Computed values

| compound | space group | case | method | result | experiment |
|---|---|---|---|---|---|
| Te2Br6 | No. 12 | - | rev-vdW-DF2 | ΔEf -0.27 eV/atom | - |
| Gd2Pd2Bi | No. 127 | - | r2SCAN | volume 23.1 A^3/atom | - |
| Tilden's reagent (NOCl) | No. 62 | start: r²SCAN | GW (G0W0 from r²SCAN) | calculated bandgap energy 3.85 eV | - |
| Co4Be3Si | No. 139 | - | r2SCAN | calculated bandgap energy 0.00 eV | - |
| As2O3 | C2 | - | r²SCAN+D4 | D_calc 3.90 g/cm3 | As2O3 (amorphous): density = 3738 kg/m³ (298 K) |
| LaFeNiAs2 | No. 119 | - | r2SCAN | site magnetic moment (max.) 2.63 μB; volume magnetization μ0M 0.00 T; abs(P(EF)) 0.0 %; FM stabilisation energy against the most favourable competing order -172 meV per magnetic atom | - |
| Ba2Co3O8 | No. 2 | - | r²SCAN+U | volume 13.8 A^3/atom | - |
| ZrMnNi2 | Fm-3m | - | r2SCAN | volume 14.4 A^3/atom | - |
| ytterbium orthoniobate (YbNbO4) | No. 15 | - | r2SCAN | magnetization M 0.17 Bohr magnetons per atom | - |
| Cs2InCl5 | Cmcm | - | r²SCAN+rVV10 | ΔEf -1.98 eV/atom | - |
| Ar2LuInF6 | Fm-3m | - | r2SCAN | magnetization M 0.00 Bohr magnetons per atom | - |
| lanthanum diantimonide (LaSb2) | No. 64 | - | r2SCAN | D_calc 6.79 g/cm3; energy above the convex hull of competing phases 3 meV atom⁻¹; E_coh 4.04 eV/atom; Fermi-level density of states 0.29 per eV per atom | - |